First-principles data

Be2CuGaS4 (space group I-42m, #121) was studied in phonons at Γ and the response to a field (r²SCAN), where its static dielectric constant ε_s (AMSET input) equals 8.4 and its effective polar optical phonon energy equals 56 meV.